Simulation summary

- SnCd4Se4Te (space group R3m, rhombohedral): optPBE-vdW density of states within about 0.2 eV of the Fermi energy 0.146 states/eV per atom
- CrHfF6 (space group I4/mmm), no spin: DFT-LDA computed bandgap energy 0.0 eV
- PaAsSe (space group P4/nmm, tetragonal): DFT (PBEsol) crystallographic density Dx 9.941 g/cm³, average nearest-neighbor distance ⟨dNN⟩ 2.865 Å, unit-cell parameter a 3.963 Å, lattice constant c 8.186 Å, avg. NN distance at the Pa site (9 neighbors) 2.946 Å
- CsNaZnS2 (space group C2/c, monoclinic), +3% uniaxial strain parallel to [100]: DFT (PBEsol) reciprocal of the direction-averaged inverse hole effective mass 0.800 mₑ, E_strain 0.872 meV per atom, uniaxial stress (+ tensile, − compressive) 0.419 GPa
- MgMn3SeTe3 (space group Amm2, orthorhombic): MACE-MPA-0 (machine-learned potential) (remark: not the ground state) lowest ω_opt(Γ) (< 0 if imaginary) 30.96 cm⁻¹
- Ag5F4I (space group I4/m, tetragonal), under biaxial strain of +2.25% in the (001) plane: HSE06 hybrid DFT unit-cell parameter a 8.279 Å, lattice constant c 5.382 Å, crystallographic density Dx 6.682 g/cm³, average nearest-neighbor distance ⟨dNN⟩ 2.388 Å, shortest I nearest-neighbour distance 2.691 Å, first-shell I bond distance (max.) 2.877 Å
- Au4Ag3 (space group Immm, orthorhombic): optB88-vdW (remark: doubtful: it includes the strain energy of another functional's geometry) E_form 0.0 eV atom⁻¹
- LaGaWO6 (space group P312): G0W0+BSE (remark: doubtful) binding energy of the first direct exciton 0.663 eV, EX (lowest bright state) 3.906 eV, BSE refractive index at 589 nm 2.218
- Pd2Pt7AuAg (space group Cm, monoclinic), +1% biaxial strain in (010), no Poisson relaxation: r2SCAN meta-GGA computed bandgap energy 0.0 eV
- FeGa4Al (space group I4/mcm, tetragonal), +1% uniaxial strain parallel to [110]: r2SCAN meta-GGA net spin moment 0.3 Bohr magnetons per atom
- IrPt2NiAl4 (space group Cmmm): r2SCAN meta-GGA crystallographic density Dx 11.52 g/cm³, average nearest-neighbor distance ⟨dNN⟩ 2.552 Å, unit-cell parameter a 6.087 Å, cell parameter along the b axis 12.12 Å, lattice constant c 2.927 Å, avg. NN distance at the Ir site (14 neighbors) 2.761 Å
- ordered Hf0.5Zr0.5O2 (space group Pmmn, orthorhombic): AM05 computed bandgap energy 4.1 eV
- PbZnSe2 (space group C2/m, monoclinic): r2SCAN meta-GGA reciprocal of the direction-averaged inverse hole effective mass 0.547 mₑ
- Fe5Co2Ni (space group Cmm2, orthorhombic): PET-OMat-S (machine-learned potential) (remark: without LO-TO splitting) top zone-centre optical mode 295 cm⁻¹
- B2 RhAl (space group Pm-3m), +0.75% biaxial strain in the (001) plane: HSE06 hybrid DFT density of states within about 0.2 eV of the Fermi energy 0.174 states/eV per atom, mean magnitude of the group velocity on the Fermi surface 8.239 10⁵ m/s
- Ag2FeCuP2O8 (space group P-4, tetragonal), uniaxial strain ∥ [001]: +3%, transverse dimensions constant: PBEsol+DMFT largest long-lived d-shell local moment in the paramagnetic state 3.829 μ_B, instantaneous d-shell moment (maximum over sites) 3.852 μ_B
- Pd5PbAs (space group P4/mmm, tetragonal), under biaxial strain of -0.8% in the (001) plane: r2SCAN meta-GGA atomic volume 17 Å³/atom
- Ga4SnSb2Te (space group Fmm2), +2.4% biaxial strain in the (001) plane: r2SCAN meta-GGA E_strain 7.499 meV per atom, average in-plane normal stress (+ tensile, − compressive) 1.706 GPa
- Re5In (space group Cmmm, orthorhombic): r2SCAN meta-GGA bulk modulus B 293 GPa
- Ag4Sn (space group R-3m, rhombohedral): r2SCAN meta-GGA bulk modulus B 83 GPa
- Ti6W5Ru (space group Immm, orthorhombic): PET-OMat-S (machine-learned potential) lowest ω_opt(Γ) (< 0 if imaginary) 73.89 cm⁻¹
- MgLa2SiO6 (space group R-3, rhombohedral): r2SCAN meta-GGA electron effective mass m* 0.86 mₑ
- BaZnGa2In (space group I-4m2, tetragonal): PET-MAD-S 1.6 (machine-learned potential) bulk modulus B 48 GPa
- Ta3WAl12 (space group Immm), +3% biaxial strain in the (001) plane: optB88-vdW density of states within about 0.4 eV of the Fermi energy 0.309 states/eV per atom
- Ga3Al5N7As (space group R3m, rhombohedral): DFT (PBEsol) density of states within about 0.4 eV of the Fermi energy 0.137 states/eV per atom
- InGa3P2As2 (space group Cm, monoclinic): r2SCAN meta-GGA unit-cell parameter a 13.29 Å, cell parameter along the b axis 4.004 Å, lattice constant c 6.957 Å, crystallographic density Dx 4.880 g/cm³, average nearest-neighbor distance ⟨dNN⟩ 2.404 Å, β (conventional cell) 99.91 deg
- Cu2SnAs2 (space group I-42d, tetragonal): PET-OMAD-S (machine-learned potential) lowest ω_opt(Γ) (< 0 if imaginary) -86.43 cm⁻¹
- MgGeH6 (space group R-3, rhombohedral): r²SCAN+D3(BJ) computed bandgap energy 1.0 eV
- Zr2Ni3 (space group Cmce, orthorhombic): r²SCAN+rVV10 density of states within about 0.2 eV of the Fermi energy 1.029 states/eV per atom
- tetragonal copper cadmium germanium selenide, +2.4% uniaxial strain parallel to [110]: r2SCAN meta-GGA mean strain normal to the load axis -0.796 %
- C4H8N2S4 (space group C2/m, monoclinic): HSE06+D3(BJ) E_form 0.0 eV atom⁻¹
- In4Ga3P3As4 (space group R3m, rhombohedral): HSE06 hybrid DFT computed bandgap energy 0.8 eV